Within HSE06//r²SCAN+rVV10, the initially bare bixbyite Y2O3(111) surface at an adsorbed HCl coverage of 9.3 nm⁻² (1.94 nm² surface cell) (remark: a rebuilt layer, which a real surface needn't reach) is found to have a LUMO level of the upper half of the slab relative to vacuum of -2.32 eV.
Within HSE06//r²SCAN+rVV10, a rearranged form of hydroxylated hexagonal La2O3(0001), with OH, after adsorbing 5.0 HF per nm² (1.20 nm² cell) (remark: a rebuilt layer, which a real surface needn't reach) is found to have a LUMO level of the upper half of the slab relative to vacuum of -1.18 eV.